Relaxed structures from a DFT study of atomic H adsorbed on Ir(211) precovered with 1.8 CH2CHCH2 per nm²

They can include metastable forms and reference structures, such as a clean host or a free molecule. Learned potentials proposed many of the starting structures, and made any amorphous part.

A slab (C6H11Ir72), relaxed in rev-vdW-DF2 with the first 36 atoms held:
89
Lattice="10.5678 0 0 -2.1136 10.3543 0 0 0 25" pbc="T T F"
Ir 9.511 0.863 6
Ir 7.397 2.589 6
Ir 5.284 4.314 6
Ir 3.17 6.04 6
Ir 1.057 7.766 6
Ir -1.057 9.492 6
Ir 3.523 0 6.788
Ir 1.409 1.726 6.788
Ir -0.705 3.451 6.788
Ir 7.75 5.177 6.788
Ir 5.636 6.903 6.788
Ir 3.523 8.629 6.788
Ir 5.988 0.863 7.575
Ir 3.875 2.589 7.575
Ir 1.761 4.314 7.575
Ir -0.352 6.04 7.575
Ir 8.102 7.766 7.575
Ir 5.988 9.492 7.575
Ir 0 0 8.363
Ir 8.454 1.726 8.363
Ir 6.341 3.451 8.363
Ir 4.227 5.177 8.363
Ir 2.114 6.903 8.363
Ir 0 8.629 8.363
Ir 2.466 0.863 9.151
Ir 0.352 2.589 9.151
Ir 8.806 4.314 9.151
Ir 6.693 6.04 9.151
Ir 4.579 7.766 9.151
Ir 2.466 9.492 9.151
Ir 7.045 0 9.938
Ir 4.932 1.726 9.938
Ir 2.818 3.451 9.938
Ir 0.705 5.177 9.938
Ir -1.409 6.903 9.938
Ir 7.045 8.629 9.938
Ir 9.499 0.84 10.721
Ir 7.382 2.565 10.714
Ir 5.267 4.29 10.71
Ir 3.153 6.019 10.716
Ir 1.038 7.748 10.716
Ir -1.071 9.473 10.714
Ir 1.395 1.706 11.459
Ir 9.849 3.432 11.458
Ir 7.733 5.154 11.457
Ir 5.62 6.882 11.46
Ir 3.51 8.605 11.46
Ir 1.398 10.338 11.456
Ir 6.005 0.868 12.271
Ir 3.881 2.616 12.302
Ir 1.766 4.328 12.279
Ir -0.33 6.044 12.287
Ir 8.108 7.781 12.266
Ir 5.983 9.509 12.295
Ir 0.015 0.011 13.137
Ir 8.461 1.733 13.124
Ir 6.35 3.455 13.121
Ir 4.232 5.18 13.12
Ir 2.117 6.911 13.123
Ir 0.017 8.65 13.134
Ir 2.468 0.848 13.781
Ir 0.331 2.572 13.768
Ir 8.795 4.296 13.774
Ir 6.678 6.011 13.771
Ir 4.568 7.733 13.773
Ir 2.467 9.469 13.772
Ir 4.89 1.632 14.54
Ir 9.087 6.838 14.514
Ir 7.002 8.528 14.514
Ir 2.764 3.372 14.551
Ir 0.628 5.152 14.567
Ir 4.924 10.302 14.579
H 8.355 8.071 15.61
C 6.955 1.22 16.422
H 7.864 1.826 16.352
H 1.97 6.667 16.362
C 5.68 1.95 16.462
C 3.093 4.12 16.488
H 3.828 4.936 16.456
C 1.224 5.872 16.469
H 5.795 3.031 16.62
C 1.702 4.523 16.612
C 4.977 10.187 16.731
H 1.018 3.789 17.045
H 4.933 1.509 17.142
H 3.393 3.29 17.136
H 0.344 6.155 17.054
H 4.111 9.637 17.111
H 5.944 9.824 17.088

A slab (C6H11Ir72), relaxed in rev-vdW-DF2 with the first 36 atoms held:
89
Lattice="10.5678 0 0 -2.1136 10.3543 0 0 0 25" pbc="T T F"
Ir 9.511 0.863 6
Ir 7.397 2.589 6
Ir 5.284 4.314 6
Ir 3.17 6.04 6
Ir 1.057 7.766 6
Ir -1.057 9.492 6
Ir 3.523 0 6.788
Ir 1.409 1.726 6.788
Ir -0.705 3.451 6.788
Ir 7.75 5.177 6.788
Ir 5.636 6.903 6.788
Ir 3.523 8.629 6.788
Ir 5.988 0.863 7.575
Ir 3.875 2.589 7.575
Ir 1.761 4.314 7.575
Ir -0.352 6.04 7.575
Ir 8.102 7.766 7.575
Ir 5.988 9.492 7.575
Ir 0 0 8.363
Ir 8.454 1.726 8.363
Ir 6.341 3.451 8.363
Ir 4.227 5.177 8.363
Ir 2.114 6.903 8.363
Ir 0 8.629 8.363
Ir 2.466 0.863 9.151
Ir 0.352 2.589 9.151
Ir 8.806 4.314 9.151
Ir 6.693 6.04 9.151
Ir 4.579 7.766 9.151
Ir 2.466 9.492 9.151
Ir 7.045 0 9.938
Ir 4.932 1.726 9.938
Ir 2.818 3.451 9.938
Ir 0.705 5.177 9.938
Ir -1.409 6.903 9.938
Ir 7.045 8.629 9.938
Ir 9.496 0.845 10.718
Ir 7.384 2.566 10.721
Ir 5.268 4.292 10.715
Ir 3.153 6.019 10.708
Ir 1.038 7.746 10.715
Ir -1.076 9.474 10.721
Ir 1.394 1.709 11.458
Ir 9.85 3.434 11.458
Ir 7.732 5.161 11.46
Ir 5.62 6.88 11.459
Ir 3.503 8.608 11.459
Ir 1.396 10.334 11.46
Ir 5.984 0.882 12.296
Ir 3.887 2.594 12.273
Ir 1.779 4.336 12.284
Ir -0.35 6.053 12.273
Ir 8.122 7.765 12.296
Ir 6 9.506 12.274
Ir 0.017 0.019 13.137
Ir 8.47 1.747 13.137
Ir 6.347 3.459 13.128
Ir 4.227 5.179 13.12
Ir 2.115 6.903 13.12
Ir 0.006 8.636 13.128
Ir 2.467 0.838 13.774
Ir 0.354 2.591 13.781
Ir 8.782 4.311 13.774
Ir 6.664 6.019 13.772
Ir 4.557 7.738 13.771
Ir 2.451 9.459 13.772
Ir 2.764 3.358 14.542
Ir 0.623 5.105 14.541
Ir 6.959 8.562 14.515
Ir 4.884 10.257 14.516
Ir 4.923 1.672 14.581
Ir 9.108 6.884 14.581
H 6.235 9.793 15.615
H 5.668 3.612 16.339
H 0.286 8.003 16.344
C 4.782 2.974 16.427
C -0.16 7.006 16.429
C 3.487 3.663 16.488
C 0.775 5.876 16.487
C 4.977 1.593 16.731
H 3.568 4.742 16.673
H 1.816 6.172 16.672
C 9.015 6.917 16.731
H 4.137 1.01 17.122
H 5.96 1.275 17.087
H 2.746 3.186 17.149
H 0.458 5.053 17.148
H 8.614 5.975 17.119
H 8.505 7.815 17.088

A slab (C6H11Ir72), relaxed in rev-vdW-DF2 with the first 36 atoms held:
89
Lattice="10.5678 0 0 -2.1136 10.3543 0 0 0 25" pbc="T T F"
Ir 9.511 0.863 6
Ir 7.397 2.589 6
Ir 5.284 4.314 6
Ir 3.17 6.04 6
Ir 1.057 7.766 6
Ir -1.057 9.492 6
Ir 3.523 0 6.788
Ir 1.409 1.726 6.788
Ir -0.705 3.451 6.788
Ir 7.75 5.177 6.788
Ir 5.636 6.903 6.788
Ir 3.523 8.629 6.788
Ir 5.988 0.863 7.575
Ir 3.875 2.589 7.575
Ir 1.761 4.314 7.575
Ir -0.352 6.04 7.575
Ir 8.102 7.766 7.575
Ir 5.988 9.492 7.575
Ir 0 0 8.363
Ir 8.454 1.726 8.363
Ir 6.341 3.451 8.363
Ir 4.227 5.177 8.363
Ir 2.114 6.903 8.363
Ir 0 8.629 8.363
Ir 2.466 0.863 9.151
Ir 0.352 2.589 9.151
Ir 8.806 4.314 9.151
Ir 6.693 6.04 9.151
Ir 4.579 7.766 9.151
Ir 2.466 9.492 9.151
Ir 7.045 0 9.938
Ir 4.932 1.726 9.938
Ir 2.818 3.451 9.938
Ir 0.705 5.177 9.938
Ir -1.409 6.903 9.938
Ir 7.045 8.629 9.938
Ir 9.497 0.846 10.71
Ir 7.385 2.566 10.714
Ir 5.264 4.294 10.715
Ir 3.148 6.017 10.719
Ir 1.04 7.743 10.717
Ir -1.073 9.475 10.715
Ir 1.395 1.711 11.461
Ir 9.854 3.433 11.459
Ir 7.732 5.156 11.456
Ir 5.617 6.88 11.458
Ir 3.509 8.613 11.456
Ir 1.391 10.332 11.457
Ir 5.986 0.885 12.287
Ir 3.885 2.601 12.28
Ir 1.763 4.328 12.334
Ir -0.342 6.048 12.274
Ir 8.113 7.786 12.267
Ir 5.996 9.5 12.258
Ir 0.006 0.007 13.131
Ir 8.471 1.738 13.134
Ir 6.348 3.455 13.116
Ir 4.233 5.189 13.113
Ir 2.119 6.92 13.131
Ir 0.002 8.628 13.126
Ir 2.457 0.843 13.772
Ir 0.34 2.552 13.779
Ir 8.781 4.297 13.764
Ir 6.689 6.033 13.775
Ir 4.561 7.744 13.77
Ir 2.453 9.473 13.774
Ir 9.086 6.833 14.532
Ir 6.975 8.562 14.518
Ir 4.889 10.267 14.514
Ir 4.928 1.635 14.564
Ir 2.784 3.394 14.553
Ir 0.632 5.125 14.587
H 6.248 9.798 15.606
H 4.392 4.806 16.204
H 6.263 3.159 16.341
C 3.637 4.027 16.374
C -0.696 7.173 16.449
C 5.548 2.337 16.457
C 0.433 6.221 16.516
H -0.402 8.226 16.54
C 4.156 2.688 16.588
C 0.22 4.821 16.684
H 1.435 6.634 16.679
H -0.803 4.465 16.841
H 5.911 1.509 17.073
H 3.498 1.969 17.085
H 2.847 4.348 17.06
H 9.039 6.93 17.13
H 0.98 4.202 17.159
